Computed values

Task: estimate the HSE06 hybrid DFT result for silver(III) oxide (Ag2O3) (Fdd2) (uniaxial [001] strain of +3%, laterally clamped).
Answer: theoretical energy band gap 1.96 eV

Task: estimate the WC result for the Ta-Mo compound Ta4Mo3 (R-3m).
Answer: theoretical energy band gap 0.00 eV

Q: What does HSE06 hybrid DFT give for Sb2Se2Te (R3m)?
A: The theoretical energy band gap is 0.61 eV.

Task: estimate the r2SCAN meta-GGA result for LaAuOS (P4/nmm).
Answer: theoretical energy band gap 0.74 eV

Task: estimate the GGA-PBEsol result for RbPSe3 (Immm) (in the RbPS3 lattice).
Answer: theoretical energy band gap 0.37 eV

Q: What does MGGAC give for baddeleyite-type TiO2 (P21/c) (+3% biaxial strain in the (001) plane)?
A: The theoretical energy band gap is 2.90 eV.
When unstrained TiO2 (anatase, I41/amd) is measured, the band gap is 3.2 eV.

Q: What does HSE06 hybrid DFT give for SrIrRhS6 (P312)?
A: The theoretical energy band gap is 0.00 eV.

Q: What does optPBE-vdW give for Ba4Tl3InBi4 (Cm) (on the lattice of Ba4Tl3InSb4)?
A: The theoretical energy band gap is 0.75 eV.

Q: What does HISS give for BeCd2ZnTe4 (R3m)?
A: The theoretical energy band gap is 2.26 eV.

Task: estimate the HSE06 hybrid DFT result for Mg2In3GaO8 (R-3m) (-3.6% biaxial strain in the (11-20) plane).
Answer: theoretical energy band gap 3.79 eV

Task: estimate the LAK result for PbGeSi4 (Cm).
Answer: theoretical energy band gap 0.46 eV

Q: What does r2SCAN+SOC give for BeCu2SnTe4 (beryllium copper tin telluride) (I-4) (under uniaxial strain of -1.6% in the [100] direction) (remark: doubtful: the gap is so narrow that the bands may be crossed or inverted)?
A: The theoretical energy band gap is 0.06 eV.